La3 Sn3 Y2 (space group #193), neutral lanthanum on the yttrium site (LaY), 32-site supercell, all Δμ = 0 relative to the elemental phases by SCAN+rVV10 (remark: doubtful: it includes the strain energy of another functional's geometry) -> ΔE$_f$ 0.1 eV
Cl2 N3 S2 V1 (space group #2) by DSH -> calculated widest gap in the density of states around E$_F$ 2.490 eV, calculated E$_{gap}$ (HOMO-LUMO) 2.490 eV
Ge2 Ni2 Ti1 Zr1 (space group #115) by r²SCAN+rVV10 -> calculated electronic band gap 0.8 eV
NiAgCu2In2 (space group P3m1), (11-20) surface, 8.8 Å film by HISS -> work function φ 4.5 eV
Li2ZnSnSe4 (space group Pc), Pb substituting for Li (site 1 of 2), 1 in 8 by SCAN+rVV10 -> total magnetization of the cell 1 Bohr magnetons, maximum local spin moment 0.197 Bohr magnetons
Fe1 Ni5 (space group #123), (110)-oriented surface, 10.4 Å thin film by HSEsol (remark: doubtful: the cells may be in different spin or electronic states, so their differences needn't come from the stated change) -> average DOS within approximately ±0.2 eV of the Fermi level 0.287 states/eV per atom, DOS spin polarization near E$_F$ -2.14 %
Ca1 Cu4 La2 Si4 (space group #71), neutral vacancy on the copper sublattice (VCu) (4-fold site), 33 atoms/cell by HSE -> average DOS within approximately ±0.4 eV of the Fermi level 0.356 states/eV per atom
Ni1 Zn3 Zr4 (space group #123), (110)-oriented surface, 6.9 Å thin film by GGA-PBEsol -> calculated electronic band gap 0.0 eV
Cd5 Mg1 S6 (space group #146) by r²SCAN -> lattice parameter along the a axis 7.168 Å, unit cell dimension c 20.16 Å
P2 S6 Th1 (space group #84), (100)-oriented surface, 13.9 Å thin film by r²SCAN -> work function φ 5.6 eV
Au5 Pd3 Rh1 (space group #44) by MACE-MPA-0 (machine-learned potential) -> formation enthalpy 0.0 eV/atom
Cu2 Ga1 Zr1 (space group #194), titanium replacing zirconium (TiZr), 1 out of 8 by r²SCAN -> average DOS within approximately ±0.4 eV of the Fermi level 0.413 states/eV per atom
Au1 Ca1 In1 Mg1 (space group #12), (110)-oriented surface, 12.4 Å thin film by HSE12s+SOC (remark: doubtful: it includes the strain energy of another functional's geometry) -> specific surface energy 1.0 J/m^2
Au2 Bi1 Ni6 Sb1 Sn4 (space group #1) by r²SCAN+rVV10 (remark: doubtful: it includes the strain energy of another functional's geometry) -> Ni$_3$AuSn$_2$Sb–Ni$_3$AuSn$_2$Bi mixing energy (Cm endmembers as reference) 0.513 meV/atom
Hf3BSe3 (space group P21/m) by GGA-PBEsol -> bulk elastic modulus 84 GPa
HfVCo4 (space group F-43m), neutral Hf vacancy, 24-atom cell, from the pure elements by MS-PBEl (remark: doubtful: it includes the strain energy of another functional's geometry) -> ΔE$_f$ 3.8 eV
Ir1 Ru5 Ti6 (space group #71), (001)-oriented surface, 19.4 Å thin film by HISS (remark: doubtful: it includes the strain energy of another functional's geometry) -> specific surface energy 3.1 J/m^2
Fe1 Ni8 Pt3 (space group #10), neutral vacancy on the nickel sublattice (VNi) (site 1 of 5), 24-site supercell, all Δμ = 0 relative to the elemental phases by GGA-PBEsol -> ΔE$_f$ 1.6 eV
P1 Se3 Sr1 (space group #14), tellurium replacing selenium (TeSe) (site 2 of 3), 1 out of 24 by RS-DDH -> calculated widest gap in the density of states around E$_F$ 3.496 eV, calculated E$_{gap}$ (HOMO-LUMO) 3.496 eV
Cl6 Na1 Tl2 Y1 (space group #148) by PET-OMat-S (machine-learned potential) (remark: without LO-TO splitting) -> highest Γ-point phonon frequency 261 1/cm
Al2 Co2 Ni1 Pt1 (space group #99), (110)-oriented surface, 3.9 Å thin film by vdW-DF2 -> magnetization M 0.4 μ_B/atom
Ge1 Si5 V1 W2 (space group #42), (010)-oriented surface, 13.6 Å thin film by r²SCAN -> average DOS within approximately ±0.2 eV of the Fermi level 0.503 states/eV per atom
As1 Ba1 In1 (space group #62) by HSE -> average DOS within approximately ±0.4 eV of the Fermi level 0.138 states/eV per atom
Bi1 Br6 Hg1 Rb1 (space group #149), (11$\bar{2}$0)-oriented surface, 14.6 Å thin film by LDA -> calculated direct gap E$_g$,dir 2.512 eV